Simulation summary

Compound; System; Method; Remark; Log10 of the equilibrium fractional coverage by the intact molecule, ignoring reactions (250 °C)
a-Al2O3 with a surface OH coverage of 7.2 per nm²; "H2 adsorbed on a full inhibitor layer of trichloro(propyl)silane (bound by Si(nPr)Cl3 + H* → SiC3H7Cl2* + HCl; 2.7 per nm²), supercell area 1.11 nm², p_gas = 10 Pa"; transition-state theory on rev-vdW-DF2//r2SCAN+rVV10; "r2SCAN+rVV10 missed its lab check on layers' densities and losses; one patch of a glass that a learned potential made; the slab has a lower form"; -7.2